With HSEsol, we obtain for InAlTe3 in Cc a computed energy gap of 1.75 eV.
With r²SCAN, we obtain for Pb2TeO6 in P312 a D_calc of 7.65 g/cm^3 and an atomization energy per atom of 3.90 eV atom⁻¹.
Calculations on Cs2KScCl6 in R3 with HSE06 yield a computed energy gap of 5.75 eV.
With r2SCAN+U, we obtain for CrB₂O₄ in P2₁/c a maximum on-site magnetic moment of 3.07 μ_B, a volume magnetization μ0M of 0.00 T and an E(lowest non-FM order) − E(FM) of -21 meV per magnetic atom.